Simulation summary

cubic K$_{2}$Pt (space group Fm$\bar{3}$m, #225), Sr dopant on a K site, 1 in 16 | HSE | substitution energy: -0.75 eV
triclinic Cd$_{2}$MgSeTe$_{2}$ (space group P1, #1), Sb dopant on a Se site (next to 2 Cd and 2 Mg), 1 in 6 | HSE (remark: doubtful: it includes the strain energy of another functional's geometry) | substitution energy: 2.60 eV
cubic B$_{6}$Y (space group Pm$\bar{3}$m, #221), C dopant on a B site, 1 in 24 | r²SCAN | substitution energy: 1.46 eV
B8 AlAs, Ge dopant on an Al site, 1 in 24 | r²SCAN-L (remark: doubtful: it includes the strain energy of another functional's geometry) | substitution energy: 1.28 eV
tetragonal RuV$_{2}$ (space group I4/mmm, #139), Pd dopant on a Ru site, 1 in 9 | r²SCAN | substitution energy: 1.35 eV
SrCa2Zn9 (space group C2/m), Hg substituting for Zn (site 3 of 3), 1 in 27 | r²SCAN | substitution energy: -0.13 eV
epsilon-FeSi (space group P213), In substituting for Si, 1 in 16 | r²SCAN (remark: doubtful: it includes the strain energy of another functional's geometry) | substitution energy: 2.91 eV
MgHf5Ir6 (space group C2/m), Pt substituting for Ir (next to 6 Hf, 4 Ir and 2 Mg), 1 in 12 | r²SCAN | substitution energy: 0.07 eV
monoclinic C$_{7}$Si$_{5}$ (space group Pm, #6), Al dopant on a Si site (site 5 of 5), 1 in 20 | HSE (remark: doubtful: it includes the strain energy of another functional's geometry) | substitution energy: 1.58 eV
orthorhombic CuGa$_{2}$PtSr (space group Cmme, #67), Sn dopant on a Ga site (5-fold site), 1 in 12 | r²SCAN+rVV10 (remark: doubtful: it includes the strain energy of another functional's geometry) | substitution energy: -0.11 eV
trigonal ordered HfS$_{1.2}$Te$_{0.8}$ (space group P3m1, #156), Se dopant on a S site (site 2 of 6), 1 in 18 | SevenNet-l3i5 (machine-learned potential) (remark: doubtful: it includes the strain energy of another functional's geometry) | substitution energy: 0.28 eV
trigonal S$_{6}$Se$_{4}$Sn$_{4}$Zr (space group P3m1, #156), N dopant on a S site (site 4 of 6), 1 in 18 | r²SCAN+rVV10 (remark: doubtful: it includes the strain energy of another functional's geometry) | substitution energy: 3.03 eV